the dissociation of adsorbed CH$_2$CO into adsorbed CH$_2$C and O on Ru(10$\bar{1}$1) was studied in rev-vdW-DF2 (remark: not checked against measurements), where its reaction energy (each species adsorbed separately) equals -0.86 eV.
Within RPBE//r2SCAN+rVV10, the reaction iPrOH → OiPr* + H* (by O-H scission; iPrOH = isopropanol) on bare Cu(111) (0.88 nm² cell) (remark: not checked against measurements) is found to have a reaction energy (from the separated reactants to the adsorbed products) of 0.62 eV.
Within HSE06-D3(BJ)//r2SCAN+rVV10, the reaction O-H* + O-HfBr3* → (O)2HfBr2* + HBr (later ligand exchange; following O-H* + HfBr4 → O-HfBr3* + HBr; the grafted Hf is bonded to one O and one OH of the surface) on amorphous SiO$_2$ with a surface OH concentration of 4.1 per nm² (A = 1.45 nm² per surface cell) (remark: not checked against measurements; one patch of a glass that a learned potential made) is found to have a reaction energy (to the separated products) of 0.88 eV, a reaction energy (to the separated products, at the best site found) of 0.75 eV, a reaction energy (to the adsorbed products, before desorption) of 0.42 eV and a desorption energy of the gaseous product of 0.46 eV.
the reaction of adsorbed CH with adsorbed O to form adsorbed OH and adsorbed C on W(110) was studied in RPBE//rev-vdW-DF2 (remark: not checked against measurements), where its reaction energy (each species adsorbed separately) equals 1.55 eV.
the reaction CO2* → CO* + O* on Ir(111) was studied in rev-vdW-DF2 (remark: not checked against measurements), where its reaction energy (each species adsorbed separately) equals -0.80 eV.
Within optB88-vdW//rev-vdW-DF2, the dissociation of adsorbed CH$_2$CH(C)O into adsorbed CHCH(C)O and H on Rh(211) (remark: not checked against measurements) is found to have a reaction energy (each species adsorbed separately) of 0.27 eV.
the surface reaction Mo(CH$_2$CHCHCH$_2$)(ads) + O(ads) → Mo(ads) + CH$_2$CHCH(CH$_2$)O(ads) on Mo(110) was studied in rev-vdW-DF2 (remark: this method puts whole depositions too far uphill), where its reaction energy (each species adsorbed separately) equals 1.95 eV.
cyclopentadiene dehydrogenation (C5H6* → C5H5* + H*) on Al/Ni-terminated NiAl(110) was studied in RPBE//rev-vdW-DF2 (remark: not checked against measurements), where its reaction energy (each species adsorbed separately) equals -0.10 eV.
the reaction SiH3SiH2* → SiH3* + SiH2* on Si-terminated C49-TiSi2(021) (axes a < c < b) was studied in r2SCAN+rVV10//rev-vdW-DF2 (remark: not checked against measurements), where its reaction energy (each species adsorbed separately) equals -0.65 eV.
Within rev-vdW-DF2//r2SCAN+rVV10, the reaction MoO2Cl2 → MoO2Cl2* (between the inhibitors) at a full inhibitor layer of butylamine (bound by BuNH2 → C4H10N* + ½ H2; 5.6 per nm²) on pristine TiN(100) (A = 1.78 nm² per cell) (remark: not checked against measurements) is found to have a reaction energy (from the separated reactants to the adsorbed products) of -2.55 eV.
Within r2SCAN+rVV10, the reaction Cl* + PH2(tBu) → PH(tBu)* + HCl (PH2(tBu) = (tert-butyl)phosphine) on silicon (100) surface, 2×1 dimer reconstruction, with one chlorine atom on each dimer atom (A = 1.18 nm² per cell) (remark: not checked against measurements) is found to have a reaction energy (from the separated reactants to the adsorbed products) of 0.27 eV, a reaction energy (from the separated reactants to the separated products) of 0.52 eV and a desorption energy of the gaseous product of 0.25 eV.